First-principles data

compound; space group; case; observed; functional; remark; heat of formation [eV/atom]
CsCuCl2; Cmcm; -; -; PET-MAD-S 1.6 (machine-learned potential); -; -1.43
In4C2Sn; R3m; -; -; rev-vdW-DF2; -; 0.72
La3Ti3Al2C2; P4mm; -; -; r2SCAN+D3(BJ); -; -0.24
ordered Co2Hf0.5Zr0.5V2; Cmmm; -; -; PBE; doubtful: it includes the strain energy of another functional's geometry; 0.07
Li6In5Sn; P3m1; -; -; PBEsol; doubtful: it includes the strain energy of another functional's geometry; -0.27
TaMoS3Se; P3m1; -; -; PBE+rVV10L; doubtful: it includes the strain energy of another functional's geometry; -0.96
FeBi2SnO6; Cm; -; -; PBE; not the ground state; -1.17
Ga5AlN6; Cm; -; -; SevenNet-l3i5 (machine-learned potential); -; -0.66
K2MoCl3Br3; R3m; -; -; PET-OMat-S (machine-learned potential); -; -1.41
LaScTaNbO8; P2; -; -; MACE-MPA-0 (machine-learned potential); -; -3.27
CaPCl; I4mm; -; -; PBEsol; -; -0.85
Mg5ZnSe6; Cmmm; -; -; PBE; doubtful: it includes the strain energy of another functional's geometry; -1.09
Na2Hg2CTe; P-6m2; -; -; LDA; -; 0.65
MnPtSn; P42/mmc; -; -; MACE-MPA-0 (machine-learned potential); -; -0.29
AuBiH4; Cmmm; -; -; r2SCAN+D3(BJ); -; 0.48
Cu2AsBr; P3m1; -; -; PBE; -; -0.02
GeSc2Se2Te2; -; sheet; -; rev-vdW-DF2; -; -1.06
HfZrTa2Si4; Pmmm; -; -; PET-MAD-S 1.6 (machine-learned potential); -; -0.33
LuAgAs4O12; P-1; -; -; PBEsol; -; -1.38
AgNi2Sn; F-43m; -; -; RPBE; -; 0.12
ordered Si0.5Ge0.25Sn0.25; P3m1; -; -; PBE; doubtful: it includes the strain energy of another functional's geometry; 0.15
PbSi2CGe2; P3m1; -; -; r2SCAN; doubtful: it includes the strain energy of another functional's geometry; 0.34
SrHfO3 (strontium hafnate); P4/mbm; -; SrHfO3 (monoclinic): formation enthalpy -1827 kJ/mol; r2SCAN; -; -3.74
HgAsSe2; R-3m; -; -; WC; -; -0.12